compound, case, method, remark, result
gas-phase reaction GeCl3(NEtMe) → GeCl2(NEtMe) + Cl, -, CCSD(T)//PBE0-D3(BJ), -, bond dissociation enthalpy (BDE) at 298 K 371.8 kJ/mol
the gas-phase reaction Li(EtCp) → Li + EtCp, -, r2SCAN-D4//PBE0-D3(BJ), not checked against measurements, bond dissociation enthalpy (BDE) at 298 K 324.6 kJ/mol
gas-phase reaction In(nPr)3 → In(nPr)2 + nPr, -, r2SCAN-D4//PBE0-D3(BJ), not checked against measurements, bond dissociation enthalpy (BDE) at 298 K 218.2 kJ/mol
gas-phase reaction Ga(EtCp) → Ga + EtCp, -, PBE0-D3(BJ), not checked against measurements, bond dissociation enthalpy (BDE) at 298 K 336.2 kJ/mol; entropy change of the reaction at 298 K and 1 bar 137 J/(mol K)
the gas-phase reaction Hf(OiPr)4 → Hf(OiPr)3 + OiPr, -, ωB97M(2)//PBE0-D3(BJ), not checked against measurements, bond dissociation enthalpy (BDE) at 298 K 498.7 kJ/mol
gas-phase reaction As(NH2)3 → As(NH2)2 + NH2, -, ωB97M(2)//PBE0-D3(BJ), not checked against measurements, bond dissociation enthalpy (BDE) at 298 K 303.5 kJ/mol
the gas-phase reaction GeCl4(OMe2) → GeCl4 + Me2O, -, PBE0-D3(BJ), not checked against measurements; a ligand is only loosely held, bond dissociation enthalpy (BDE) at 298 K 12.5 kJ/mol; entropy change of the reaction at 298 K and 1 bar 126 J/(mol K)
the gas-phase reaction Ir(acnac)3 → Ir(acnac)2 + acnac, acnac: 4-methylamino-3-penten-2-onato, ωB97M-V//PBE0-D3(BJ), not checked against measurements, "bond dissociation enthalpy (BDE) at 298 K 319.3 kJ/mol; reaction Gibbs energy, ΔrG, at T = 298 K and p = 1 bar 248 kJ/mol; reaction Gibbs energy, ΔrG, at T = 500 K and p = 1 bar 200 kJ/mol; reaction Gibbs energy, ΔrG, at T = 700 K and p = 1 bar 152 kJ/mol"
gas-phase reaction AlCl2(OAc) → AlCl2 + OAc, -, ωB97M(2)//PBE0-D3(BJ), not checked against measurements, bond dissociation enthalpy (BDE) at 298 K 576.5 kJ/mol
gas-phase reaction BMe2(Me-amd) → BMe2 + Me-amd, "Me-amd: N,N'-dimethylacetamidinato", r2SCAN-D4//PBE0-D3(BJ), not checked against measurements, bond dissociation enthalpy (BDE) at 298 K 462.7 kJ/mol
gas-phase reaction Zr(iBu)Cl3 → ZrCl3 + iBu, -, CCSD(T)//PBE0-D3(BJ), not checked against measurements, bond dissociation enthalpy (BDE) at 298 K 286.5 kJ/mol
gas-phase reaction Si(NSi2H6)(OMe)3 → Si(OMe)3 + NSi2H6, NSi2H6: disilylamido, ωB97M(2)//PBE0-D3(BJ), not checked against measurements, bond dissociation enthalpy (BDE) at 298 K 522.2 kJ/mol
the gas-phase reaction Zr(allyl)(NMe2)3 → Zr(NMe2)3 + allyl, -, ωB97M(2)//PBE0-D3(BJ), not checked against measurements, bond dissociation enthalpy (BDE) at 298 K 276.2 kJ/mol
gas-phase reaction BCl2I → BClI + Cl, -, CCSD(T)//PBE0-D3(BJ), not checked against measurements, bond dissociation enthalpy (BDE) at 298 K 479.9 kJ/mol
gas-phase reaction PMe2(NiPr2) → PMe2 + NiPr2, -, PBE0-D3(BJ), not checked against measurements, bond dissociation enthalpy (BDE) at 298 K 272.2 kJ/mol; entropy change of the reaction at 298 K and 1 bar 204 J/(mol K)
the gas-phase reaction SnMe2(OH)2 → SnMe2(OH) + OH, -, ωB97M(2)//PBE0-D3(BJ), not checked against measurements, bond dissociation enthalpy (BDE) at 298 K 403.9 kJ/mol